We ran an optimally tuned hybrid (PBE-based, with a spin-orbit correction) on RuAsTe (P21/c) and found that its calculated smallest vertical gap minus fundamental gap at the optimally tuned hybrid level is 0.28 eV.
We ran an optimally tuned hybrid (PBE-based, with a spin-orbit correction) on MgMoN2 (P63/mmc) and found that its calculated smallest vertical gap minus fundamental gap at the optimally tuned hybrid level is 0.91 eV.
When InPS4 (I-4) is calculated with an optimally tuned hybrid (PBE-based, with a spin-orbit correction), the calculated smallest vertical gap minus fundamental gap at the optimally tuned hybrid level is 0.11 eV.
We ran an optimally tuned hybrid (PBE-based, with a spin-orbit correction) on Mo2GaAgO8 (C2/c, #15) and found that its calculated smallest vertical gap minus fundamental gap at the optimally tuned hybrid level is 0.13 eV.
When HgBaS2 (Pmc21, #26) is calculated with an optimally tuned hybrid (PBE-based, with a spin-orbit correction), the calculated smallest vertical gap minus fundamental gap at the optimally tuned hybrid level is 0.08 eV.
We ran an optimally tuned hybrid (PBE-based, with a spin-orbit correction) on strontium trisulfide (Aea2, #41) and found that its calculated smallest vertical gap minus fundamental gap at the optimally tuned hybrid level is 0.00 eV.
We ran an optimally tuned hybrid (PBE-based, with a spin-orbit correction) on SnLaF7 (P21/c, #14) and found that its calculated smallest vertical gap minus fundamental gap at the optimally tuned hybrid level is 0.00 eV.
We ran an optimally tuned hybrid (PBE-based, with a spin-orbit correction) on K2GeSe3 (P-1, #2) and found that its calculated smallest vertical gap minus fundamental gap at the optimally tuned hybrid level is 0.12 eV.